DFT results

Cu (Fm$\bar{3}$m), Pt solute atom at the (111) surface, unreconstructed, with the B step (close-packed, with a triangular microfacet), on the vicinal (332) surface with terraces 11.7 Å wide, one Pt per 7.6 Å of step, with Pt in place of a top-layer Cu atom in the terrace's middle by PBEsol (remark: converged only to about 0.04 eV) → change in the work function from the clean surface's 0.09 eV
RuAl (Pm-3m), adsorbed atomic O on the (110) surface, unreconstructed, with the step along [1-11], on the vicinal (5 4 -1) surface with terraces 10.9 Å wide, one O per 10.3 Å of step, with O in the terrace's middle, bonded to 1 Al of the terrace and 2 Ru of the terrace by PBEsol (remark: converged only to about 0.04 eV) → change in the work function from the clean surface's 0.08 eV
Rh (Fm$\bar{3}$m), adsorbed H* on the (111) facet, unreconstructed, with the B step (close-packed, with a triangular microfacet), on the vicinal (332) surface with terraces 12.3 Å wide, one H per 8.0 Å of step, with H in the terrace's middle, in an hcp hollow, bonded to 3 Rh of the terrace by PBEsol (remark: converged only to about 0.04 eV) → change in the work function from the clean surface's 0.00 eV